When orthorhombic NiGe (Pnma) is calculated with revPBE, the average DOS within approximately ±0.2 eV of the Fermi level is 0.275 states/eV per atom. When a (010)-oriented monoclinic ordered Na0.5Li0.5Ga4 surface (C2/m, #12) (6.3 Å thick film) is calculated with AM05 (remark: doubtful), the average DOS within approximately ±0.2 eV of the Fermi level is 0.370 states/eV per atom. We ran PBEsol on a (111)-oriented fcc copper surface (10.3 Å thick film) and found that its average DOS within approximately ±0.2 eV of the Fermi level is 0.314 states/eV per atom. We ran PBEsol on a (110)-oriented orthorhombic CoPt2Ni surface (Pmmm, #47) (8.7 Å thick film) and found that its average DOS within approximately ±0.2 eV of the Fermi level is 1.272 states/eV per atom, its degree of spin polarisation around E_F is -61.29 % and its largest local magnetic moment (spin contribution) is 2.004 Bohr magnetons. We ran PBEsol on a (111)-oriented cubic Co3Fe surface (Pm-3m, #221) (6.0 Å thick film) (remark: doubtful) and found that its average DOS within approximately ±0.2 eV of the Fermi level is 1.046 states/eV per atom. When a (010)-oriented orthorhombic CoAuSi2 surface (Pmn21, #31) (5.5 Å thick film) is calculated with PW91, the average DOS within approximately ±0.2 eV of the Fermi level is 0.794 states/eV per atom. When a (11-20)-oriented trigonal GeSiC surface (P3m1, #156) (8.3 Å thick film) is calculated with PBEsol, the average DOS within approximately ±0.2 eV of the Fermi level is 0.325 states/eV per atom. We ran PBE on a (110)-oriented orthorhombic CuSn4 surface (Ccce, #68) (5.7 Å thick film) and found that its average DOS within approximately ±0.2 eV of the Fermi level is 0.408 states/eV per atom. When a (110) surface slab of zirconium carbide (ZrC) (~8 Å thick) is calculated with PBE, the average DOS within approximately ±0.2 eV of the Fermi level is 0.458 states/eV per atom. When the (001) surface of CoB (Pnma) (3.9 Å film) is calculated with PBEsol, the average DOS within approximately ±0.2 eV of the Fermi level is 1.187 states/eV per atom. We ran PBEsol on CuPt-ordered InGaSb2 (R3m) (remark: doubtful) and found that its average DOS within approximately ±0.2 eV of the Fermi level is 0.027 states/eV per atom. When cubic germanium (Ge) (Ia-3, #206) is calculated with r²SCAN, the average DOS within approximately ±0.2 eV of the Fermi level is 0.131 states/eV per atom. We ran r²SCAN on the (100) surface of LaRhSi3 (I4mm) (4.2 Å film) and found that its average DOS within approximately ±0.2 eV of the Fermi level is 0.587 states/eV per atom. When the (110) surface of Mo2CoNi (Pmmm) (4.3 Å film) is calculated with LDA, the average DOS within approximately ±0.2 eV of the Fermi level is 1.263 states/eV per atom. We ran PBEsol on the (10-10) surface of HfTa2C3 (P-3m1) (8.3 Å film) and found that its average DOS within approximately ±0.2 eV of the Fermi level is 0.349 states/eV per atom. When a (001) surface slab of cadmium oxide (CdO) (roughly 12 Å in thickness, outermost Cd sites occupied by Zn) is calculated with PBE+D3 (remark: doubtful), the average DOS within approximately ±0.2 eV of the Fermi level is 0.048 states/eV per atom.